Simulation summary

| crystal | space group | theory | electronic density of states near the Fermi level (within about 0.4 eV) [states/eV per atom] |
|---|---|---|---|
| Pt5Pd | P4/mmm | HSE06 | 1.198 |